Simulation summary

C9H12Cl2NO4P (P-1) / r2SCAN+rVV10 / electron density of states mass: 5.3 m_e / effective density of conduction states at 300 K: 3.1e+20 per cm³ / distance to the next conduction band: 0.39 eV / hole mass: 17 m_e / hole density of states mass: 12 m_e / effective density of valence states at 300 K: 1e+21 per cm³
Ag3InGa8Se14 (Cm) / r2SCAN+rVV10 / volume: 25.0 Å³ per atom